Within r2SCAN meta-GGA, Ba₂MnMoO₆ (space group Fm3̄m) (at 10 gigapascals) is found to have a net magnetization of 0.47 Bohr magnetons per atom.
NaMoIn₂F₆ (space group Fm3̄m) was studied in sX-LDA, where its maximum site-projected spin moment equals 2.678 μ_B.